* ScSbSe2Te, sheet: DFT-PBEsol a-axis lattice constant 3.984 Å, mean NN distance 2.793 Å, separation of the outermost nuclei along the surface normal 6.721 Å
* rhombohedral Cu6Hg3As4S12 (R3), -3% axial strain in the [0001] direction: HSEsol theoretical Eg 1.28 eV
* NbB2 (P6/mmm), at 16 GPa: DFT-PBEsol V/N 8.7 Å³/atom
* trigonal HfSnS2Se2 (P3m1), at 1 GPa: PBE+D3(BJ) a-axis lattice constant 3.684 Å, length of lattice vector c 11.77 Å, ρ_calc 6.234 g cm⁻³, mean NN distance 2.600 Å, shortest bond length from Sn to its first coordination sphere 2.590 Å, longest Sn–X distance (X = first-shell neighbor) 2.680 Å
* monoclinic ordered Al0.5In0.5N (Cm), +1.5% (001) biaxial strain: DFT-PBEsol minimum optical phonon frequency ω_min at the Γ point (imaginary modes negative) 95.38 cm-1
* rhombohedral IrV3O6 (R3m), -1.5% (0001) biaxial strain: DFT-PBE relative change in the (0001) interplanar spacing 3.430 %
* alpha-quartz SiO2 (P3121), -1% (0001) biaxial strain: PBE+D3(BJ) (remark: doubtful) hole effective mass (harmonic mean over directions) 3.317 mₑ
* InS, sheet, +6% biaxial strain in its plane: DFT-PBE ionisation energy 6.05 eV
* orthorhombic TiNbTa2Si8 (C222), -3.6% (010) biaxial strain: DFT-PBEsol DOS near EF (about ±0.4 eV) 0.290 states/eV per atom
* trigonal CdSiCSe (P3m1), at the lattice parameters of CdSiCS: DFT-PBEsol theoretical Eg 0.00 eV
* trigonal ordered Mg0.25Zn0.75S (P3m1), -1.2% axial strain in the [0001] direction: DFT-PBEsol (remark: without LO-TO splitting) highest optical phonon frequency at Γ 391 cm-1
* ScCd2 (I41/amd): DFT (LDA) (remark: doubtful: it includes the strain energy of another functional's geometry) ΔHf -0.21 eV/atom
* tetragonal MnO (I-4m2): DFT-PBEsol (remark: doubtful) DOS near EF (about ±0.4 eV) 0.070 states/eV per atom
* monoclinic Hf5NbC6 (C2/m), (001) biaxial strain, ε∥ = +2%, ε⊥ = 0: DFT-PBE DOS near EF (about ±0.4 eV) 0.190 states/eV per atom, total energy per atom referenced to zero strain 18.15 meV/atom, average in-plane normal stress (+ tensile, − compressive) 11.42 GPa
* hexagonal GaTaC2 (P63mc): RPBE electron effective mass 1.09 mₑ
* orthorhombic FePt2Ni9 (Cmmm): DFT-PBE theoretical Eg 0.00 eV
* MgZn2O3 (Imm2), at 15 GPa: DFT-PBE V/N 11.2 Å³/atom
* orthorhombic TiTaAl6 (Cmmm), (001) biaxial strain, ε∥ = -3%, ε⊥ = 0: DFT-PBE DOS near EF (about ±0.2 eV) 0.291 states/eV per atom
* orthorhombic FeCo3 (Cmmm), -2.4% (001) biaxial strain: DFT (LDA) net magnetization 0.03 μB/atom
* trigonal Bi2SbTe3 (P-3m1), -2.4% (0001) biaxial strain: DFT-r2SCAN total energy per atom referenced to zero strain 1.391 meV/atom, average in-plane normal stress (+ tensile, − compressive) -0.044 GPa
* AlB5N6 (Amm2): revPBE theoretical smallest direct gap 2.915 eV
* orthorhombic TiTaO4 (Cmmm): rSCAN (remark: doubtful: it includes the strain energy of another functional's geometry) ΔHf -3.16 eV/atom
* monoclinic ordered Al0.125Ga0.875P0.125As0.875 (Cm): DFT-PBE electron effective mass 0.04 mₑ
* trigonal WSiC2 (P3m1), +0.5% axial strain in the [11-20] direction: DFT-r2SCAN DOS near EF (about ±0.2 eV) 0.342 states/eV per atom